First-principles data

A Ga atom (bonded to 5 O; 2.05 Å from the defect) at an O vacancy (charge 0; the missing O was bonded to 3 Ga; nearest metals Ga at 1.5 Å, Ga at 1.7 Å, Ga at 2.0 Å, Ga at 2.8 Å and Ga at 3.1 Å) in Ga<sub>2</sub>O<sub>3</sub> with an amorphous structure was studied in HSE06 on r2SCAN geometries (remark: such values missed their lab check; a learned potential made the glass), where its ⁷¹Ga quadrupolar coupling constant C_Q equals 6.8 MHz.